Crystal & Space group & System & Theory & Remark & Result & lab value \\
\hline
CrFeSTe & No. 156 & - & SevenNet-l3i5 (machine-learned potential) & doubtful: it relaxed to a cell whose proportions differ from the given one's by over 8% & average volume per atom 16 Å3/atom & - \\
cinnabar-type HgSe & P3121 & +1.5% biaxial strain in the (10-10) plane & PBEsol & doubtful & out-of-plane strain normal to (10-10) -1.459 % & - \\
cubic spinel ZnAl2S4 & - & - & PBEsol & - & wavenumber of the lowest-lying optical phonon at the Brillouin zone centre (negative if imaginary) 121.5 cm⁻¹ & - \\
ordered CoGe0.5Si0.5 & No. 123 & - & SevenNet-l3i5 (machine-learned potential) & doubtful: it relaxed to a cell whose proportions differ from the given one's by over 8% & enthalpy of formation -0.3 eV/atom & - \\
ordered Hf1.5Ti1.5C2 & No. 156 & - & r2SCAN & - & cell parameter a 3.187 Å; cell length c 15.76 Å; ρ_calc 8.713 g cm⁻³; average nearest-neighbor distance ⟨d_NN⟩ 2.163 Å & - \\
wurtzite GaAs & P63mc & - & PBE & - & K_0 60 GPa & GaAs (F-43m): bulk modulus 75.5 GPa (300 K, adiabatic) \\
MoCrGe2S2 & No. 10 & biaxially strained by +3% in the (001) plane & PBEsol & - & calculated band gap E_g 0.0 eV & - \\
YScInN3 & Cm & +4.5% shear strain between [001] and [010] & PET-OMat-S (machine-learned potential) & - & total energy per atom referenced to zero strain 8.904 meV atom⁻¹; tangential stress 4.781 GPa & - \\
Y2MnFeO6 & No. 187 & - & PBEsol & not the ground state & average volume per atom 12 Å3/atom & - \\
SnCdSSe & R3m & - & PBE & - & electron band mass 0.51 m₀ & - \\
Nb2SnMoS8 & - & sheet & LDA & - & work function 6.2 eV & - \\
ordered Hf0.5Ti0.5Ge & No. 65 & biaxially strained by +0.75% in the (100) plane & PW91 & - & calculated band gap E_g 0.0 eV & - \\